r²SCAN+rVV10 predicts that the reaction Si-C + NH3 → Si-NH2 + H-C of one molecule with one Si-C bond in amorphous SiC:H with a hydrogen content of 42 at.% (simulation cell Si40C44H60) (one representative site: d(Si–C) = 1.88 Å, attacked Si neighbors 4 C, leaving C neighbors 2 H + 2 Si, ∠Si–C–X = 107°, 108°, 111° from this bond) (remark: barely checked against measurements; the glass is a bond-switching model; probably about 0.2 eV too low, to judge by coupled cluster on molecules) has a reaction barrier measured from the free molecule and the empty glass of 3.48 eV and an E_a (from the molecule's lowest state next to the bond) of 3.85 eV. optB88-vdW//r²SCAN+rVV10 predicts that the reaction W(CO)6 → W(CO)5* + CO at a full inhibitor layer of (dimethylamino)trimethylsilane (bound by SiMe3(NMe2) + H* → SiC3H9* + C2H7N; 2.7 per nm²) on amorphous Al2O3 surface bearing 7.2 OH groups per nm² (supercell area of 1.11 nm²) (remark: not checked against measurements; one patch of a glass that a learned potential made; the slab has a lower form) has an apparent activation energy relative to the separated reactants of 2.13 eV, an activation barrier from the adsorbed state of 2.97 eV, a ΔE_TS = E_TS(with inhibitor) − E_TS(without inhibitor), best site on each surface of 1.74 eV, a final-state energy with products adsorbed, relative to reactants at infinite separation of 1.93 eV and an overall energy change of reaction from isolated reactants to isolated products of 1.22 eV. r²SCAN+rVV10 predicts that the reaction [C5H6O2]H* + Ru(EtCp)(dmpd) → [C5H6O2]Ru(EtCp)* + Hdmpd (Ru(EtCp)(dmpd) = (2,4-dimethylpentadienyl)(ethylcyclopentadienyl)ruthenium) at a full inhibitor layer of acetylacetone (enol) (bound by Hacac → C5H7O2* + ½ H2; 2.5 per nm²), less one molecule per cell, on bare Ru(0001) (1.57 nm² cell) (remark: not checked against measurements) has an apparent activation energy relative to the separated reactants of 1.43 eV, an activation barrier from the adsorbed state of 2.52 eV, a final-state energy with products adsorbed, relative to reactants at infinite separation of 0.54 eV and an overall energy change of reaction from isolated reactants to isolated products of 1.88 eV. r²SCAN+rVV10 predicts that the reaction O-H* + Hf(MeCp)2Me(OMe) → O-Hf(MeCp)2(OMe)* + CH4 (Hf(MeCp)2Me(OMe) = methoxo(methyl)bis(methylcyclopentadienyl)hafnium) at a full inhibitor layer of (dimethylamino)trimethylsilane (bound by SiMe3(NMe2) + H* → SiC3H9* + C2H7N; 2.5 per nm²), less one molecule per cell, on amorphous HfO2 surface bearing 6.7 OH groups per nm² (supercell area of 1.19 nm²) (remark: not checked against measurements; a spectator ligand has slipped on or left its metal; an unconfirmed saddle; one patch of a glass that a learned potential made) has an apparent activation energy relative to the separated reactants of 0.43 eV, an activation barrier from the adsorbed state of 1.56 eV and a ΔE_TS = E_TS(with inhibitor) − E_TS(without inhibitor), best site on each surface of 1.05 eV.